Simulation summary

Q: What does Eliashberg theory (on r2SCAN's linear response, with PBEsol's spin-orbit correction) give for PdPb in #62 (spin-orbit: if heavy)?
A: The coherence length without defects in r2SCAN, with any correction for spin-orbit coupling is 1619 nm and the product of λ and the phonons' mean square energy is 38 meV².

Task: estimate the r²SCAN result for Ba₄PbBi₂SbO₁₂ in #148.
Answer: theoretical band gap 0.00 eV

Task: estimate the r²SCAN result for Ti₂MnNi₃Sb₃ in #44.
Answer: density 7.41 g/cm³, energy above competing phases 11 meV/atom, cohesive energy 4.34 eV/atom and states at Fermi level 0.54 per eV per atom

Task: estimate the HSE06 result for YAlN2 in I-42d.
Answer: theoretical least direct gap 4.13 eV